Calculated properties

Within CCSD(T)//ωB97X-D3(BJ), the gas-phase conversion of Al(C<sub>2</sub>H<sub>5</sub>)<sub>3</sub> to Al(C<sub>2</sub>H<sub>5</sub>)<sub>2</sub>Cl via protonolysis by HCl with release of C<sub>2</sub>H<sub>6</sub> is found to have a H(products) − H(reactants) at 298 K of -183.4 kJ mol⁻¹.
gaseous Ta(NtBu)(NH2)2 (name: diamido(tert-butylimido)tantalum) was studied in ωB97M-V without VV10//ωB97X-D3(BJ) (remark: not checked against measurements), where its mean static electronic polarisability equals 18.9 Å³.
gaseous Sn(vinyl)2 (name: divinyltin) was studied in ωB97M-V//ωB97X-D3(BJ) (remark: not checked against measurements), where its ionisation energy (vertical) equals 8.12 eV, its adiabatic ionization energy equals 7.73 eV, its vertical electron affinity EA_v equals 0.87 eV, its adiabatic electron affinity equals 1.01 eV and its vertical detachment energy (VDE) of the anion equals 1.01 eV.
In on Hf's site in monoclinic HfO2 (P21/c) (charge 0, spin 1/2, about C1 symmetry, nucleus: Hf with 7 O at 2.07 to 2.18 Å, 2.07 Å from the atom with the most spin) was studied in DD-PBE0 on HSE06 geometries (remark: a lower, rearranged state exists), where its integrated spin magnetization in the atom's Voronoi volume equals -0.017 electrons.
the reaction Ru(Me-amd)2(CO)2* → Ru(Me-amd)(CO)2* + Me-amd* on Ru(0001) precovered with 10.1 H per nm² (1.59 nm² cell, Me-amd: N,N'-dimethylacetamidinate) was studied in harmonic transition-state theory on r2SCAN+rVV10//rev-vdW-DF2 (remark: the same calculation in rev-vdW-DF2 missed its lab check on clean surfaces' barriers; the search may have missed a lower arrangement of the layer; DFT didn't follow the whole path; may be too fast, as any rise to the separated fragments isn't counted), where its log10 k<sub>fwd</sub> (s⁻¹) at 200 °C equals 10.3, its log10 k<sub>fwd</sub> (s⁻¹) at 300 °C equals 10.9, its log10 k<sub>fwd</sub> (s⁻¹) at 400 °C equals 11.2 and its common logarithm of the reaction probability per surface collision from the gas phase at 300 °C, layer blocking not included equals 0.0.
Within HSE06 on r2SCAN geometries, an O atom (bonded to 2 In and 1 Ga; 3.03 Å from the defect) at an O vacancy holding one H (charge -1; as H on metal; the missing O was bonded to 3 In and 1 Zn; nearest metals Zn at 1.6 Å, In at 1.9 Å, In at 2.4 Å, In at 2.4 Å and Ga at 3.5 Å) in InGaZnO<sub>4</sub> (amorphous) (remark: such values missed their lab check; a learned potential made the glass; metals trap two of the electrons, and in HSE06 such forms are almost never as stable as charge +1) is found to have a C_Q(¹⁷O) of 5.89 MHz.
An O atom (bonded to 1 In, 1 Ga and 1 Zn at 1.77 to 2.18 Å) in amorphous In-Ga-Zn oxide (In:Ga:Zn = 5:1:3) (defect-free, quenched sample 1) was studied in r2SCAN with semicore states (remark: such values missed their lab check; a learned potential made the glass), where its C_Q(¹⁷O) equals 4.21 MHz.
the P42/nmc tetragonal modification of ZrO<sub>2</sub> (clamped to the polar phase's (101) plane at -3% biaxial strain, in its own lowest orientation) was studied in DFT (r2SCAN) (remark: the same calculation in r2SCAN+rVV10 missed its lab check), where its ε<sub>r</sub>^S (static, mean) equals 36.6, its static κ normal to the film at fixed strain, fourfold axis about 45° off the film normal equals 39.4, its lowest principal low-frequency permittivity at constant strain, electronic plus ionic equals 17.2, its middle eigenvalue of the static dielectric tensor at fixed strain equals 38.4 and its largest eigenvalue of the static dielectric tensor at fixed strain equals 54.1.
Within r2SCAN+rVV10, one In atom on a defect-free, freestanding hexagonal SiO<sub>2</sub> bilayer (where it lands) is found to have a Bader effective charge of In, positive for electron loss of 0.09 e, an In magnetic moment (Hirshfeld) of 0.83 μ_B, a M<sub>tot</sub> of 1 μ_B, a nearest-neighbour In–O distance of 3.17 angstrom and a nearest-neighbour In–Si distance of 3.76 angstrom.
decomposition of adsorbed CHCCHCHC to adsorbed CCHCHC and adsorbed CH on the Rh(111) surface was studied in RPBE//rev-vdW-DF2, where its activation barrier relative to the adsorbed reactant equals 0.88 eV.
An arsenic-for-silicon substitution in zinc-blende CSi (charge +1) was studied in DFT (PBEsol), where its diagonal element of the isotropic on-site force-constant matrix of As equals 27.3 eV/Å².
An O atom (bonded to 2 Ga and 1 Zn; to 1 In, 2 Ga and 1 Zn without the defect; 3.74 Å from the defect) at an O vacancy (charge +2; the missing O was bonded to 2 In and 1 Ga; nearest metals In at 2.1 Å, In at 2.2 Å, Ga at 2.2 Å, In at 3.2 Å and In at 3.9 Å) in amorphous In-Ga-Zn oxide (In:Ga:Zn = 4:1:1) was studied in DFT (r2SCAN) (remark: such values missed their lab check; a learned potential made the glass), where its C_Q(¹⁷O) equals 4.66 MHz and its asymmetry parameter η of the electric field gradient tensor equals 0.16.
the Mo(CO)2 + NO dissociation channel of the isolated Mo(CO)2(NO) molecule was studied in PBE0-D3(BJ)//ωB97X-D3(BJ) (remark: not checked against measurements; a ground state's spin is unsure), where its ΔE<sub>diss</sub>(0 K) equals 2.83 eV.
Within optB88-vdW//r2SCAN+rVV10, the reaction O-H* + Hf(NMe2)4 → O-Hf(NMe2)3* + HNMe2 (Hf(NMe2)4 = tetrakis(dimethylamido)hafnium) at a full inhibitor layer of aniline (bound by aniline + OH* → C6H6N* + H2O; 4.2 per nm²) on native copper oxide modeled as Cu<sub>2</sub>O(100) with 5.6 bridging OH nm⁻² (1.43 nm² cell) (remark: not checked against measurements; from a constrained structure, not a true saddle) is found to have a ΔE<sub>TS</sub> (vs. separated reactants) of 3.83 eV and an activation energy E<sub>a</sub> referenced to the adsorbed state of 4.75 eV.
Within DFT (r2SCAN), Zn on Nb's site at the coherent twin boundary on (112) in cubic Nb (Im-3m, cubic) (after sliding sideways from the ideal structure) is found to have a Bader charge on Zn at the site closest to the fault plane of -0.70 e, a nearest-neighbor distance of Zn on the site nearest the fault plane of 2.815 angstrom, a QTAIM charge of Zn at a site remote from the fault of -0.72 e, a shortest bond length of Zn in the bulk-like region away from the fault of 2.857 angstrom and a relaxation volume Ω<sub>rel</sub> in the bulk-like region distant from the fault of -3.8 Å³.
B2 LuZn (Pm-3m, cubic) (r2SCAN structure) was studied in DFT (PBEsol), where its average carrier speed at the Fermi level equals 5.01 ×10⁵ m/s.
gaseous Rh(acac)2Cl (acac: acetylacetonate) was studied in ωB97X-D3(BJ), where its permanent dipole moment equals 1.88 D.
Within TASK on r2SCAN geometries, P63mc 4H-SiC with 0.781% substitution of Si by Sb (3.8×10²⁰ cm⁻³) (periodic array of neutral dopants, site beside 4 C (hexagonal), at the undoped r2SCAN lattice, site symmetry 3m, no spin-orbit coupling) (remark: the same calculation in HSE06 missed its lab check; another form is close in energy, and other methods may prefer it) is found to have an optical mass for the same number of electrons added to the frozen bands of the undoped host of 0.391 m_e and a bare plasma energy for the same number of electrons in the rigid bands of the undoped host of 1.15 eV.
Hf<sub>0.5</sub>Zr<sub>0.5</sub>O<sub>2</sub>:Sn (polar orthorhombic, Pca2_1) with Sn on 6.25% of cation sites and 3.12% of O sites vacant, the vacancies uncompensated (stress-free, one quasi-random Hf15Zr15Sn2O62 cell) was studied in r2SCAN+rVV10, where its Sn effective coordination number equals 4.9, its average bond length of Sn equals 2.269 angstrom, its Hf effective coordination number equals 6.6, its average bond length of Hf equals 2.125 angstrom, its Zr effective coordination number equals 6.6 and its average bond length of Zr equals 2.139 angstrom.
Within r2SCAN-D4/SMD//B3LYP-D4, Si–N bond cleavage in Si(CH<sub>3</sub>)<sub>2</sub>(NH<sub>2</sub>)-NHSiH<sub>3</sub> (a cluster model of SiCN) by F⁻ in aqueous solution (3 further explicit waters, etchant at 1 mol/L, associative path) (remark: this method missed its lab check) is found to have a Gibbs free energy of the reactant complex relative to the separated reactants at 25 °C of 17.5 kJ mol⁻¹, a free energy of the Si–F bond-forming transition state TS1 relative to the isolated reactants at 25 °C of 82.3 kJ mol⁻¹, a Gibbs free energy change for forming the intermediate adduct from the separated reactants at 25 °C of 73.7 kJ mol⁻¹, a free-energy change from the separated reactants to the second transition state (Si–N bond scission accompanied by hydrogen transfer) at 25 °C of 84.2 kJ mol⁻¹ and a ΔG<sub>PC</sub> relative to isolated reactants (T = 25 °C) of 45.9 kJ mol⁻¹.
Si on Ga's site next to interstitial O in β-Ga2O3 (C2/m) (charge 0, spin 1/2, on the Ga site with 4 O at a mean 1.84 Å, about C1 symmetry, nucleus: O with 3 Ga at 1.81 to 1.94 Å, 4.43 Å from the atom with the most spin) was studied in hybrid DFT (HSE06) (remark: this charge is never the stable one), where its p contribution to the site's PAW-sphere spin magnetisation equals 0.014 electrons.
Nickel in an interstitial position in monoclinic ordered Sc<sub>0.125</sub>Al<sub>0.875</sub>N (Cm, monoclinic) (an ordered alloy) was studied in hybrid DFT (HSE06) (remark: a lower state may be missing; less sure for a partly filled d or f shell; a charge may not be stable; the host's gap may be too narrow; this method missed its lab check), where its E(-/2-) - E<sub>VBM</sub> equals 5.31 eV and its E<sub>CBM</sub> - E(-/2-) equals 0.07 eV.
Within transition-state theory on r2SCAN+rVV10 with RPBE's prefactor, a single Au adatom on Ni(111) (remark: this method missed its lab check on barriers; only a scale, as the barrier is under 3 kT) is found to have a surface-diffusion hop rate per path, lowest-barrier direction, 250 °C of 1.1e+11 s⁻¹ and a surface-diffusion hop rate per path, lowest-barrier direction, 400 °C of 1.8e+11 s⁻¹.
The etch step (*O)2SiF2 + CH3F(g) → (*O)SiF3 + *OCH3 (CH3F breaking the Si-O back bond; once the site has reacted with 1 HF) on (101) surface of α-cristobalite SiO<sub>2</sub> with 4.9 fluorine atoms per square nanometer (1.63 nm² cell) was studied in HSE06-D3(BJ)//r2SCAN+rVV10 with a CCSD(T) cluster correction (remark: r2SCAN+rVV10 missed its lab check on barriers), where its forward barrier from the adsorbed state equals 2.89 eV, its transition state energy E<sub>TS</sub> referenced to the free reactants equals 2.64 eV, its activation energy of the reverse reaction equals 2.94 eV and its effective activation energy E<sub>a</sub>,eff (greatest rise from any state to any later state) equals 2.89 eV.